clean W(110), reaction Si(nPr)(OMe)3 → Si(nPr)(OMe)2* + OMe* (Si(nPr)(OMe)3 = trimethoxy(propyl)silane), 1.13 nm² periodic slab, gas held at 10 Pa by transition-state theory on r2SCAN+rVV10 (remark: this method missed its lab check on sticking probabilities; the adsorbed molecule has a nearly broken bond) -> log10 of the net rate per site in s⁻¹, ignoring competing reactions (150 °C) 4.3, log10 of the net rate per site in s⁻¹, ignoring competing reactions (250 °C) 4.3, log10 of the net rate per site in s⁻¹, ignoring competing reactions (350 °C) 4.2, log10 of the net rate per site in s⁻¹, ignoring competing reactions (450 °C) 4.0